Computed values

Calculations on an O atom (neighbours Zn at 2.07 Å (which has 4 O), In at 2.13 Å (5 O), In at 2.14 Å (5 O), In at 2.14 Å (5 O); 2.26 Å from the defect) at an O vacancy (charge +2; the missing O was bonded to 4 In; nearest metals In at 2.3 Å, In at 2.3 Å, In at 2.3 Å, In at 2.5 Å and In at 3.3 Å) in amorphous In-Zn oxide (In:Zn = 1:1) (1 eV broadening, energy scale calibrated to ZnO's measured peak) with r²SCAN with a full core hole (remark: such values missed their lab check; a learned potential made the glass; the structure isn't a minimum in HSE06; includes a lasting rearrangement of the glass) yield an onset of the O K-edge absorption (where the cross-section reaches 0.25 Mb) of 531.52 eV, a centroid of the O K-edge absorption (over 528 to 548 eV) of 538.33 eV, a peak energy of the O K-edge absorption (1st of 2 peaks) of 533.7 eV and a peak energy of the O K-edge absorption (2nd of 2 peaks) of 539.7 eV. With r²SCAN with a full core hole, we obtain for an O atom (neighbours Zn at 1.94 Å (which has 4 O), Ga at 1.98 Å (4 O), In at 2.24 Å (5 O), In at 2.32 Å (6 O); 2.32 Å from the defect) at an O vacancy (charge +2; the missing O was bonded to 2 Ga and 1 Zn; nearest metals Ga at 2.1 Å, Zn at 2.4 Å, Zn at 3.1 Å, Ga at 3.2 Å and Zn at 3.5 Å) in amorphous indium gallium zinc oxide with an atomic ratio of In:Ga:Zn = 1:1:2 (broadening = 1 eV, energy calibrated to expt. ZnO peak) (remark: such values missed their lab check; a learned potential made the glass) an onset of the O K-edge absorption (where the cross-section reaches 0.25 Mb) of 532.10 eV, a centroid of the O K-edge absorption (over 528 to 548 eV) of 538.32 eV, a peak energy of the O K-edge absorption (1st of 2 peaks) of 533.5 eV and a peak energy of the O K-edge absorption (2nd of 2 peaks) of 539.3 eV. Calculations on an O atom (neighbours Zn at 1.84 Å (which has 4 O), Ga at 1.91 Å (5 O), In at 2.15 Å (6 O)) in amorphous InGaZnO4 (defect-free, quenched sample 1, 1 eV broadening, energy scale calibrated to ZnO's measured peak) with r²SCAN with half a core hole (remark: such values missed their lab check; a learned potential made the glass) yield an onset of the O K-edge absorption (where the cross-section reaches 0.25 Mb) of 531.69 eV, a centroid of the O K-edge absorption (over 528 to 548 eV) of 538.89 eV, a peak energy of the O K-edge absorption (1st of 3 peaks) of 534.0 eV, a peak energy of the O K-edge absorption (2nd of 3 peaks) of 535.6 eV and a peak energy of the O K-edge absorption (3rd of 3 peaks) of 540.1 eV. Calculations on an O atom (neighbours Zn at 1.95 Å (which has 4 O), In at 2.22 Å (5 O), In at 2.22 Å (6 O), Zn at 2.34 Å (5 O)) in amorphous indium gallium zinc oxide with an atomic ratio of In:Ga:Zn = 2:1:1 (undefected host, quenched structure no. 4, broadening width 1 eV, energies corrected to reproduce the experimental peak in ZnO) with r²SCAN with half a core hole (remark: such values missed their lab check; a learned potential made the glass) yield an onset of the O K-edge absorption (where the cross-section reaches 0.25 Mb) of 531.45 eV, a centroid of the O K-edge absorption (over 528 to 548 eV) of 537.86 eV, a peak energy of the O K-edge absorption (1st of 2 peaks) of 533.5 eV and a peak energy of the O K-edge absorption (2nd of 2 peaks) of 537.7 eV. Calculations on an O atom (neighbours In at 2.10 Å (which has 6 O), In at 2.19 Å (6 O), In at 2.19 Å (6 O)) in amorphous-phase In₂O₃ (undefected host, quenched structure no. 4, broadening width 1 eV, energies corrected to reproduce the experimental peak in ZnO) with r²SCAN with a full core hole (remark: such values missed their lab check; a learned potential made the glass) yield an onset of the O K-edge absorption (where the cross-section reaches 0.25 Mb) of 531.06 eV, a centroid of the O K-edge absorption (over 528 to 548 eV) of 538.32 eV, a peak energy of the O K-edge absorption (1st of 5 peaks) of 532.9 eV, a peak energy of the O K-edge absorption (2nd of 5 peaks) of 535.1 eV, a peak energy of the O K-edge absorption (3rd of 5 peaks) of 538.8 eV and a peak energy of the O K-edge absorption (4th of 5 peaks) of 543.9 eV. Calculations on an O atom (neighbours Zn at 2.05 Å (which has 6 O), In at 2.11 Å (5 O), In at 2.15 Å (5 O), In at 2.25 Å (6 O)) in amorphous indium gallium zinc oxide with an atomic ratio of In:Ga:Zn = 4:1:1 (undefected host, quenched structure no. 1, broadening width 1 eV, energies corrected to reproduce the experimental peak in ZnO) with LAK with a full core hole on r²SCAN geometries (remark: such values missed their lab check; a learned potential made the glass) yield an onset of the O K-edge absorption (where the cross-section reaches 0.25 Mb) of 531.85 eV, a centroid of the O K-edge absorption (over 528 to 548 eV) of 538.34 eV, a peak energy of the O K-edge absorption (1st of 2 peaks) of 534.2 eV and a peak energy of the O K-edge absorption (2nd of 2 peaks) of 536.9 eV. With LAK with a full core hole on r²SCAN geometries, we obtain for an O atom (neighbours Zn at 2.07 Å (which has 4 O), In at 2.15 Å (5 O), In at 2.20 Å (5 O), In at 2.25 Å (5 O); 3.34 Å from the defect) at an O vacancy (charge +2; the missing O was bonded to 3 In and 1 Zn; nearest metals Zn at 1.9 Å, In at 1.9 Å, In at 2.6 Å, In at 2.9 Å and In at 3.0 Å) in amorphous indium gallium zinc oxide with an atomic ratio of In:Ga:Zn = 3:1:2 (broadening = 1 eV, energy calibrated to expt. ZnO peak) (remark: such values missed their lab check; a learned potential made the glass) an onset of the O K-edge absorption (where the cross-section reaches 0.25 Mb) of 531.67 eV, a centroid of the O K-edge absorption (over 528 to 548 eV) of 538.13 eV, a peak energy of the O K-edge absorption (1st of 3 peaks) of 533.2 eV, a peak energy of the O K-edge absorption (2nd of 3 peaks) of 536.6 eV and a peak energy of the O K-edge absorption (3rd of 3 peaks) of 540.8 eV. Calculations on an O atom (neighbours Ga at 1.85 Å (which has 4 O), Ga at 1.97 Å (5 O), Ga at 2.13 Å (6 O)) in amorphous-phase Ga₂O₃ (undefected host, quenched structure no. 3, broadening width 1 eV, energies corrected to reproduce the experimental peak in ZnO) with LAK with a full core hole on r²SCAN geometries (remark: such values missed their lab check; a learned potential made the glass) yield an onset of the O K-edge absorption (where the cross-section reaches 0.25 Mb) of 532.64 eV, a centroid of the O K-edge absorption (over 528 to 548 eV) of 538.49 eV, a peak energy of the O K-edge absorption (1st of 2 peaks) of 534.6 eV and a peak energy of the O K-edge absorption (2nd of 2 peaks) of 538.3 eV. With r²SCAN with half a core hole, we obtain for an O atom (neighbours Ga at 1.86 Å (which has 3 O), Ga at 1.94 Å (5 O), In at 2.07 Å (7 O); 3.32 Å from the defect) at an O vacancy (charge 0; the missing O was bonded to 1 In and 2 Ga; nearest metals Ga at 1.6 Å, In at 1.6 Å, Ga at 2.7 Å, Ga at 3.0 Å and In at 3.2 Å) in a-In-Ga-O (cation ratio In:Ga = 1:1) (broadening = 1 eV, energy calibrated to expt. ZnO peak) (remark: such values missed their lab check; a learned potential made the glass) an onset of the O K-edge absorption (where the cross-section reaches 0.25 Mb) of 531.81 eV, a centroid of the O K-edge absorption (over 528 to 548 eV) of 539.32 eV, a peak energy of the O K-edge absorption (1st of 3 peaks) of 534.0 eV, a peak energy of the O K-edge absorption (2nd of 3 peaks) of 536.5 eV and a peak energy of the O K-edge absorption (3rd of 3 peaks) of 540.5 eV. With LAK with a full core hole on r²SCAN geometries, we obtain for an O atom (neighbours Ga at 1.89 Å (which has 4 O), Ga at 1.89 Å (4 O), Ga at 1.98 Å (5 O)) in amorphous In-Ga-Zn oxide (In:Ga:Zn = 1:2:1) (defect-free, quenched sample 3, 1 eV broadening, energy scale calibrated to ZnO's measured peak) (remark: such values missed their lab check; a learned potential made the glass) an onset of the O K-edge absorption (where the cross-section reaches 0.25 Mb) of 532.79 eV, a centroid of the O K-edge absorption (over 528 to 548 eV) of 539.08 eV, a peak energy of the O K-edge absorption (1st of 3 peaks) of 534.9 eV, a peak energy of the O K-edge absorption (2nd of 3 peaks) of 540.4 eV and a peak energy of the O K-edge absorption (3rd of 3 peaks) of 544.6 eV. With r²SCAN with half a core hole, we obtain for an O atom (of a hydroxyl; neighbours Ga at 1.92 Å (which has 4 O), Zn at 2.09 Å (4 O), Zn at 2.14 Å (4 O); H at 1.004 Å; 1.0 Å from the defect) at interstitial H (charge +1; as a hydroxyl; nearest metals Ga at 2.5 Å, Zn at 2.5 Å, Zn at 2.5 Å, Zn at 2.6 Å and Zn at 2.9 Å) in amorphous indium gallium zinc oxide with an atomic ratio of In:Ga:Zn = 1:1:4 (broadening = 1 eV, energy calibrated to expt. ZnO peak) (remark: such values missed their lab check; a learned potential made the glass) an onset of the O K-edge absorption (where the cross-section reaches 0.25 Mb) of 534.30 eV, a centroid of the O K-edge absorption (over 528 to 548 eV) of 540.10 eV, a peak energy of the O K-edge absorption (1st of 2 peaks) of 537.7 eV and a peak energy of the O K-edge absorption (2nd of 2 peaks) of 540.6 eV. Calculations on an O atom (of a hydroxyl; neighbours Ga at 1.92 Å (which has 4 O), Zn at 2.04 Å (4 O), In at 2.47 Å (6 O); H at 1.002 Å; 1.0 Å from the defect) at interstitial H (charge +1; as a hydroxyl; nearest metals Zn at 2.2 Å, Ga at 2.4 Å, In at 2.5 Å, In at 2.8 Å and In at 2.9 Å) in amorphous indium gallium zinc oxide with an atomic ratio of In:Ga:Zn = 5:1:3 (broadening = 1 eV, energy calibrated to expt. ZnO peak) with r²SCAN with half a core hole (remark: such values missed their lab check; a learned potential made the glass) yield an onset of the O K-edge absorption (where the cross-section reaches 0.25 Mb) of 533.97 eV, a centroid of the O K-edge absorption (over 528 to 548 eV) of 540.25 eV and a peak energy of the O K-edge absorption (the only peak) of 539.8 eV.